Calculated properties

HSE06 run on m-HfO2, Ir-on-Hf substitution, charge 0, spin 1/2, about C1 symmetry, nucleus: Hf with 7 O at 2.04 to 2.22 Å, 3.18 Å from the atom with the most spin (remark: hardly checked against measurements for such a metal; the isotropic part lacks core polarization) finished: isotropic hyperfine coupling constant of ¹⁷⁷Hf = 20.4 MHz, ¹⁷⁷Hf anisotropic hyperfine parameter b (A∥ = a + 2b) = 1.08 MHz